Simulation summary

C vacancy with N in place of Si beside it near the interface of SiO2 on the polar faces of 4H-SiC, Si-face (0001) 4H-SiC under study at interface 1 with SiO₂, defect depth 3.8 Å in the 4H-SiC
functional: TASK
remark: one site in one model; shallow levels aren't counted; the defect moves or rebonds away from this site; includes a wider rearrangement of the stack; a broken-symmetry spin state
stable charge state q at EF = EV (4H-SiC): 0.00 e
thermodynamically stable charge state with the Fermi level at the 4H-SiC CBM: -3 e